Calculated properties

At the r²SCAN level, Y$_{3}$AuGa$_{12}$ (space group P4/mmm, tetragonal) shows a Re ε$_{r}$ at 633 nm wavelength of -14 and an imaginary part of the relative permittivity at 633 nm of 35.
At the r²SCAN level, Ti3WB4 (space group Pm) shows a Re ε$_{r}$ at 633 nm wavelength of 7.9 and an imaginary part of the relative permittivity at 633 nm of 20.
According to r²SCAN, NaSr$_{2}$ (space group I4/mmm, tetragonal) has a Re ε$_{r}$ at 633 nm wavelength of -7.2 and an imaginary part of the relative permittivity at 633 nm of 3.0.
According to r²SCAN, YIr$_{3}$P (space group I4mm, tetragonal) has a Re ε$_{r}$ at 633 nm wavelength of -2.6 and an imaginary part of the relative permittivity at 633 nm of 21.
According to r²SCAN, NaYbP$_{2}$S$_{6}$ (space group P$\bar{1}$, triclinic) has a Re ε$_{r}$ at 633 nm wavelength of 5.2 and an imaginary part of the relative permittivity at 633 nm of 0.34.
At the r²SCAN level, Nb$_{5}$Rh$_{4}$Pt (space group P4/mmm, tetragonal) shows a Re ε$_{r}$ at 633 nm wavelength of -2.4 and an imaginary part of the relative permittivity at 633 nm of 36.
At the r²SCAN level, Sr2Au5Ga2 (space group P4/mmm) shows a Re ε$_{r}$ at 633 nm wavelength of -8.4 and an imaginary part of the relative permittivity at 633 nm of 10.
At the r²SCAN level, WRh$_{2}$Ir (space group Amm2, orthorhombic) shows a Re ε$_{r}$ at 633 nm wavelength of 20 and an imaginary part of the relative permittivity at 633 nm of 41.
According to r²SCAN, TiMoGaC (space group P63mc) has a Re ε$_{r}$ at 633 nm wavelength of 7.6 and an imaginary part of the relative permittivity at 633 nm of 18.
At the r²SCAN level, LaNi$_{2}$Ge (space group Pmma, orthorhombic) shows a Re ε$_{r}$ at 633 nm wavelength of -1.5 and an imaginary part of the relative permittivity at 633 nm of 15.
According to r²SCAN, SrAu$_{3}$Zn$_{2}$ (space group Cmcm, orthorhombic) has a Re ε$_{r}$ at 633 nm wavelength of -12 and an imaginary part of the relative permittivity at 633 nm of 21.
At the r²SCAN level, TiTaPd2 (space group P4/mmm) shows a Re ε$_{r}$ at 633 nm wavelength of -11 and an imaginary part of the relative permittivity at 633 nm of 17.
At the r²SCAN level, Hf$_{2}$ZrNiPt$_{2}$Al$_{3}$ (space group Amm2, orthorhombic) shows a Re ε$_{r}$ at 633 nm wavelength of 4.5 and an imaginary part of the relative permittivity at 633 nm of 27.
According to r²SCAN, Mg$_{3}$Au$_{2}$Ge (space group P4/mmm, tetragonal) has a Re ε$_{r}$ at 633 nm wavelength of -29 and an imaginary part of the relative permittivity at 633 nm of 9.2.
At the r²SCAN level, HfTiSbAs (space group P$\bar{3}$m1, trigonal) shows a Re ε$_{r}$ at 633 nm wavelength of 4.6 and an imaginary part of the relative permittivity at 633 nm of 19.
According to r²SCAN, iron platinum (FePt) (space group I4$_{1}$/amd, tetragonal) has a Re ε$_{r}$ at 633 nm wavelength of 0.24 and an imaginary part of the relative permittivity at 633 nm of 23.
According to r²SCAN, Sc$_{12}$Ni$_{6}$Te (space group Im$\bar{3}$, cubic) has a Re ε$_{r}$ at 633 nm wavelength of 5.0 and an imaginary part of the relative permittivity at 633 nm of 20.
According to r²SCAN+rVV10, La$_{6}$SeS$_{5}$ (space group C2/m, monoclinic) has a Re ε$_{r}$ at 633 nm wavelength of -3.1 and an imaginary part of the relative permittivity at 633 nm of 2.0.
According to r²SCAN, ThCr2Si2-type HoIr$_{2}$Si$_{2}$ has a Re ε$_{r}$ at 633 nm wavelength of 2.7 and an imaginary part of the relative permittivity at 633 nm of 15.
At the r²SCAN level, SrAu$_{2}$ZnIn (space group I$\bar{4}$m2, tetragonal) shows a Re ε$_{r}$ at 633 nm wavelength of -14 and an imaginary part of the relative permittivity at 633 nm of 16.
According to r²SCAN, RhPt$_{4}$ (space group I4/m, tetragonal) has a Re ε$_{r}$ at 633 nm wavelength of -24 and an imaginary part of the relative permittivity at 633 nm of 25.
According to r²SCAN, ScZn$_{2}$Sn$_{2}$ (space group Cmcm, orthorhombic) has a Re ε$_{r}$ at 633 nm wavelength of -2.4 and an imaginary part of the relative permittivity at 633 nm of 33.
At the r²SCAN level, η-carbide Mo$_{4}$Ni$_{2}$C shows a Re ε$_{r}$ at 633 nm wavelength of -1.2 and an imaginary part of the relative permittivity at 633 nm of 33.
At the r²SCAN level, ZrPd$_{2}$In$_{2}$ (space group Pmmn, orthorhombic) shows a Re ε$_{r}$ at 633 nm wavelength of -4.3 and an imaginary part of the relative permittivity at 633 nm of 22.